Computed values

r²SCAN+rVV10 on rescaled r²SCAN geometries run on CuAl2 (copper dialuminide) (I4/mcm), P bound to the Cu vacancy (remark: not checked against measurements) finished: log10 of the vacancy concentration per host atom required to trap 50% of the P at 100 °C = -18.3, log10 of the vacancy concentration per host atom required to trap 50% of the P at 400 °C = -10.3, log10 of the vacancy concentration per host atom required to trap 50% of the P at 800 °C = -6.6